Simulation summary

Crystal  Space group  System  Functional  Result
1T-platinum ditelluride  -  S substitutional on Te (STe), 1 in 18  HSE  density of states N(E) averaged over approximately E_F ± 0.4 eV 0.295 states/eV per atom
Fr2ZnF5  P4/mmm, #123  neutral vacant F site (VF) (5-fold site), 32-atom cell  SCAN+rVV10  density of states N(E) averaged over approximately E_F ± 0.4 eV 0.551 states/eV per atom
NiTeO  P4/nmm, #129  Pd substitutional on Ni (PdNi), 1 in 8  r²SCAN  density of states N(E) averaged over approximately E_F ± 0.4 eV 0.674 states/eV per atom
MgPt2  I41/amd  -  HISS  density of states N(E) averaged over approximately E_F ± 0.4 eV 0.291 states/eV per atom
CaTi2O4  Cmcm  Mo substituting for Ti, 1 in 12  GGA-PBEsol  density of states N(E) averaged over approximately E_F ± 0.4 eV 0.387 states/eV per atom; total spin magnetic moment of the cell 0.086 μB; maximum spin magnetic moment on a single atom 0.394 μB
GeSb2Te4 (GST124)  R-3m, #166  neutral Ge antisite on the Sb site (GeSb), 28-atom cell  r²SCAN  density of states N(E) averaged over approximately E_F ± 0.4 eV 0.398 states/eV per atom
Y3Bi2S  P-3m1, #164  Mo substitutional on Bi (MoBi), 1 in 8  AM05  density of states N(E) averaged over approximately E_F ± 0.4 eV 0.431 states/eV per atom
Ge5Si2C9  Pm, #6  -  GGA-PBEsol  density of states N(E) averaged over approximately E_F ± 0.4 eV 0.146 states/eV per atom
MgTi5Ni6  C2/m, #12  -  mBEEF  density of states N(E) averaged over approximately E_F ± 0.4 eV 0.906 states/eV per atom
YCu2Al3  P6/mmm  -  HSE  density of states N(E) averaged over approximately E_F ± 0.4 eV 0.225 states/eV per atom
Sr11Ca  P4/mmm  -  r²SCAN  density of states N(E) averaged over approximately E_F ± 0.4 eV 1.199 states/eV per atom
Ti3InN  Cmmm, #65  neutral N self-interstitial (N(i)), 30-atom cell  vdW-DF-C09  density of states N(E) averaged over approximately E_F ± 0.4 eV 0.662 states/eV per atom
Hf6Ti6Al3In  Fmm2, #42  -  MS-PBEl  density of states N(E) averaged over approximately E_F ± 0.4 eV 0.938 states/eV per atom
FeCu2Al2In2  F222  -  TM  density of states N(E) averaged over approximately E_F ± 0.4 eV 0.405 states/eV per atom; spin polarization P close to the Fermi level -39.89 %; maximum spin magnetic moment on a single atom 1.649 μB
SrGa2Al6  P4/mmm, #123  neutral Al antisite on the Ga site (AlGa), 36-atom cell  GGA-PBEsol  density of states N(E) averaged over approximately E_F ± 0.4 eV 0.414 states/eV per atom
Ti12AgZn3  P4/mmm, #123  neutral vacant Ti site (VTi) (site 4 of 5), 32-atom cell  HISS  density of states N(E) averaged over approximately E_F ± 0.4 eV 0.847 states/eV per atom